SOGGA gives FrMnBi in P4/nmm an electron effective mass m* of 0.09 mₑ.
LAK predicts that ScHfIn4 in F-43m (remark: doubtful: it includes the strain energy of another functional's geometry) has an E_form of 0.00 eV per atom.
PBEsol gives orthorhombic Nb3HfBe8 in Fmmm, No. 69 a N(E) within ~0.4 eV of EF of 0.413 states/eV per atom.
PBEsol gives orthorhombic Cr2MnB4 in Immm, No. 71 an E_form of -0.46 eV per atom.